Computed values

DFT-PBEsol predicts that ZnCrTi2 (space group P4/mmm, tetragonal) has an atomic volume of 14.2 Å3/atom.
DFT-r2SCAN predicts that Zn6NbTa (space group Pmm2, orthorhombic) has an atomic volume of 15.5 Å3/atom.
DFT-HSE06 predicts that Sn2Hg3Rb2S8 (space group P-1, triclinic) (remark: doubtful: it relaxed to a cell whose proportions differ from the given one's by over 8%) has an atomic volume of 31.5 Å3/atom.
MACE-MPA-0 (machine-learned potential) gives KHS (space group R3m) an atomic volume of 24.7 Å3/atom.
DFT-r2SCAN gives HfSrO3 (space group P4/mbm, tetragonal) an atomic volume of 13.6 Å3/atom.
DFT-PBEsol predicts that Ag4Nb3HfGe8 (space group I4mm, tetragonal) has an atomic volume of 16.6 Å3/atom.
DFT-PBEsol gives Cd3Ag2Au4 (space group C2/m, monoclinic) an atomic volume of 18.0 Å3/atom.
DFT-PBEsol gives Ni5Fe4 (space group Immm, orthorhombic) an atomic volume of 10.9 Å3/atom.
PET-MAD-S 1.6 (machine-learned potential) gives Pd2AsTe (space group P21/c, monoclinic) an atomic volume of 19.8 Å3/atom.
DFT-PBEsol predicts that V2Sc2As3PO16 (space group Cm, monoclinic) has an atomic volume of 11.9 Å3/atom.
DFT-PBEsol predicts that ZnCaAs (space group C2/m, monoclinic) has an atomic volume of 22.0 Å3/atom.
DFT-HSE06 gives Ag5Na7Sb4O16 (space group P2, monoclinic) an atomic volume of 13.2 Å3/atom.
DFT-r2SCAN gives ZnSe2 (space group Fm-3m, cubic) an atomic volume of 21.4 Å3/atom.
PET-OMat-S (machine-learned potential) gives ZrTi3Fe4H4 (space group Fmm2) an atomic volume of 9.9 Å3/atom.
DFT-PBEsol predicts that Cu5Zr3 (space group P4/mmm, tetragonal) has an atomic volume of 15.4 Å3/atom.
SevenNet-l3i5 (machine-learned potential) gives Sn7GeSi6C2 (space group Pm, monoclinic) an atomic volume of 24.2 Å3/atom.